First-principles data

We ran r²SCANh on ordered Ga0.5Al0.5N [#8] and found that its calculated band gap is 4.19 eV.

We ran BEEF-vdW on SiBr2Cl [#12] (under an applied pressure of 1.5 GPa) and found that its calculated band gap is 4.26 eV.

When KLaCs2I6 [#146] (using the KLaTl2I6 cell parameters) is calculated with HSE06, the calculated band gap is 4.63 eV.

We ran r²SCAN on Sc3InN4 [Pmmn] and found that its calculated band gap is 0.98 eV.

We ran PBEsol+SOC on NaLi2MoF6 [#148] (+3% [0001] uniaxial strain) and found that its calculated band gap is 1.91 eV.

When ordered Mg0.75Hg0.25Se [#215] is calculated with PBEsol+D3, the calculated band gap is 1.35 eV.

We ran HISS on CsK2TlCl4 [#10] (+0.8% biaxial strain parallel to (001)) and found that its calculated band gap is 5.49 eV.

We ran N12 on CrHfAs2 [#164] (+1% biaxial strain parallel to (0001)) and found that its calculated band gap is 0.00 eV.

We ran HSE06+D3(BJ) on NbSn2S6 [#148] and found that its calculated band gap is 0.00 eV.

We ran BEEF-vdW on NbRuMo4 [#156] and found that its calculated band gap is 0.00 eV.

When Ca3SSe2 [#71] is calculated with GGA-PBEsol, the calculated band gap is 1.91 eV.

When Na2SiSeO6 [#146] is calculated with r²SCAN0, the calculated band gap is 6.60 eV.